{"compound": "TiVGe4", "space_group": "F222", "method": "PET-OMAD-S (machine-learned potential)", "lowest zone-centre optic mode frequency (negative when imaginary) [cm-1]": 103.0}